* clean Ru(0001) vs. SiOCH modelled as methylated a-SiO$_2$ with 2.8 Si-CH$_3$/nm² and 1.4 OH/nm², initial uptake of bis(ethylcyclopentadienyl)ruthenium after the inhibitor (dimethylamino)trimethylsilane (100 Pa; a full layer wherever it stays), precursor at 10 Pa: transition-state theory on r²SCAN+rVV10 (no better than guessing on published processes) (remark: this method missed its lab check on sticking probabilities; first steps on ideal surfaces, not a film's selectivity; one patch of a glass that a learned potential made; the slab may have a lower form; this approach missed its lab check on selectivity; uptake on Ru(0001) is rough) log10 uptake rate on Ru(0001) minus log10 uptake rate on SiOCH at 150 °C 23.7, log10 uptake rate on Ru(0001) minus log10 uptake rate on SiOCH at 250 °C 17.9, log10 uptake rate on Ru(0001) minus log10 uptake rate on SiOCH at 350 °C 14.2
* polar Pca2₁ Hf$_{0.5}$Zr$_{0.5}$O$_2$ containing Al on 6.25% of cation sites together with compensating O-site vacancies on 1.56% of O sites, (111) film at -1% biaxial strain, one quasi-random Hf15Zr15Al2O63 cell: r²SCAN+rVV10 mean Bader charge on Al atoms 2.59 e, mean Bader charge on Hf atoms 2.73 e, mean Bader charge on Zr atoms 2.69 e, mean Bader charge on O atoms -1.37 e
* am-InGaZnO$_4$, O atom (bonded to 2 In and 1 Ga; 2.79 Å from the defect) at interstitial H (charge +1; as a hydroxyl; nearest metals In at 2.3 Å, Ga at 2.4 Å, In at 2.5 Å, Ga at 2.6 Å and Ga at 2.9 Å): r2SCAN (remark: not checked against measurements; a learned potential made the glass; without the cell's charged background, about 0.2 eV higher per unit of positive charge; with the core hole its sign may differ) O 1s binding energy shift without final-state effects, relative to the O average in the defect-free film 0.02 eV, O 1s binding energy shift in the initial-state approximation, relative to the same atom without the defect 0.28 eV
* gaseous Ti(NH2)4, name: tetraamidotitanium: binary-encounter-Bethe (BEB) theory on Hartree-Fock orbitals with an ωB97M-V threshold (remark: not checked against measurements; Hartree-Fock's electronic state may differ from DFT's) electron-impact TICS at 70 eV 14.3 Å², electron-impact TICS at 100 eV 14.1 Å², electron-impact TICS at 200 eV 11.4 Å², electron-impact TICS at 500 eV 6.82 Å², electron-impact TICS at 1000 eV 4.17 Å²
* AlH$_3$I(ads) → AlH$_2$I(ads) + H(ads) on the Cu(111) surface: rev-vdW-DF2 (remark: this method missed its lab check; a bond is so stretched that an adsorbate may be little more than its pieces; the path may not begin at the reactant's pose; the saddle is mainly another motion than the bond's breaking) forward barrier E$_a$,fwd, referenced to the adsorbed reactant 0.04 eV
* H–Si(110) (one Si–H bond per top-layer atom), C atom (in C2H5O2; bonded to H, 2 O and C) of reacted acetic acid (turned into C2H5O2 (with H from the slab, on Si)), coverage 0.80 per nm²: r²SCAN ΔSCF on r²SCAN+rVV10 geometries (remark: other products may be lower) C 1s BE (vs. E$_{vac}$ of the adsorbate-free surface, one-point calibration to experiment) 292.61 eV
* free-standing (-101) slab of monoclinic (P21/c) HfO$_2$ with 8 cation layers, at +1.5% biaxial strain, bare: r²SCAN+rVV10 (remark: the same calculation in HSE06 missed its lab check; the k-mesh can miss a band edge) ionization energy (IE) from the bulk VBM to the mean vacuum level of the two faces 6.64 eV
* clean Mo(110) surface, C atom (in C10H24MoN3; bonded to 3 H and C; one of 6 alike) of reacted Mo(NtBu)2(NMe2)2 (split into C10H24MoN3 (on Mo) and C2H6N (on Mo)), coverage 0.65 per nm²: r²SCAN ΔSCF on r²SCAN+rVV10 geometries (remark: its lab check passed, but had no case like this; other products may be lower) E$_B$(C 1s) (E$_F$ = 0, calibrated to one experimental line) 284.83 eV